bixbyite In2O3, silver substitutional on indium, charge -1, spin 1/2, on the In site with 6 O at a mean 2.19 Å, about C2 symmetry, nucleus: In with 6 O at 2.13 to 2.25 Å, 3.43 Å from the atom with the most spin, mean of 2 alike by r2SCAN on HSE06 geometries (remark: the isotropic part lacks core polarization) => isotropic ¹¹⁵In hyperfine coupling a -22.6 MHz, axial ¹¹⁵In hyperfine coupling b (A∥ = a + 2b) 0.32 MHz
zinc-blende InP (space group F-43m), complex of a magnesium substitutional on indium and the phosphorus vacancy, charge +1, spin 1/2, about C3v symmetry, nucleus: In with 4 P at 2.55 to 2.59 Å, 4.03 Å from the atom with the most spin, mean of 3 alike by DD-PBE0 on HSE06 geometries (remark: this charge is never the stable one; the isotropic part lacks core polarization) => isotropic ¹¹⁵In hyperfine coupling a 29.1 MHz, axial ¹¹⁵In hyperfine coupling b (A∥ = a + 2b) 2.84 MHz